Simulation summary

C12H14N4NiO6 (space group P-1) by r²SCAN+rVV10 => total magnetic moment per atom 0.05 Bohr magnetons per atom
RhGe13Si17P (space group P1) by r2SCAN => avg. Bader charge (Rh) -0.90 e, avg. Bader charge (Ge) -0.15 e, avg. Bader charge (Si) 0.22 e, avg. Bader charge (P) -0.86 e
MnCo3 (space group I4/mmm) by r2SCAN => density of states at the Fermi energy 0.62 per eV per atom
AlSO2Cl3 (space group P-1) by r²SCAN+rVV10 shifted to the HSE06 gap => zero-frequency electronic refractive index 1.68, ε_inf 2.82, n at 589 nm 1.70, birefringence in the long-wavelength limit 0.232, optical anisotropy Δn (589 nm) 0.256, Abbe value 38
Cu3As4O6F6 (space group I23) by r²SCAN+U => AFM ordering temperature (TN) 39 K, magnetic transition temperature (MFA) 59 K, Weiss constant θ -57 K, total magnon bandwidth W_mag 31 meV, largest spin-wave velocity 11 km s⁻¹
La8RhAg2 (space group C2/m) by r2SCAN => modulus of rigidity 11.0 GPa, elastic modulus 29.8 GPa, Poisson's ratio ν 0.36, ρ_calc 6.84 g/cm³, bulk modulus under hydrostatic loading 33.6 GPa, elastic anisotropy (universal index) 1.7
MgBeS2 (space group P-4m2) by r2SCAN => elastic constant C11 134 GPa, elastic constant C12 27.1 GPa, elastic constant C13 58.9 GPa, elastic constant C33 126 GPa, elastic constant C44 39.0 GPa, elastic constant C66 19.9 GPa
Ta4Ga2C (space group Pbam) by r2SCAN => bulk modulus 201 GPa
CaCuAgSi2 (space group I-4m2) by r2SCAN => λ_dip (reflectance) 550 nm, reflectivity at the dip 35 %
PbNiMo2O8 (space group P-3m1) by r²SCAN+U => nearest-neighbour bond length d(Mo–O) 1.74 Å, nearest-neighbour bond length d(Ni–O) 2.04 Å, nearest-neighbour bond length d(Pb–O) 2.61 Å
CsZnP3O9 (space group R3) by r²SCAN shifted to the HSE06 gap => zero-frequency electronic refractive index 1.54, ε_inf 2.36, n at 589 nm 1.55, birefringence in the long-wavelength limit 0.015, optical anisotropy Δn (589 nm) 0.015, Abbe value 77
C5H16ClN2O4PPd (space group P-1) by r²SCAN + spin-orbit coupling => spin-orbit-induced spin splitting in the valence band 0.00 meV, valence-band spin-splitting coefficient α 0.00 eV Å, spin splitting ΔCB 0.00 meV, linear spin-splitting coefficient of the conduction band 0.00 eV Å